Simulation summary

According to PET-MAD-S 1.6+D3(BJ) (machine-learned potential), cubic Na2TeBr6 [No. 225] has a V/N of 32 Å³/atom.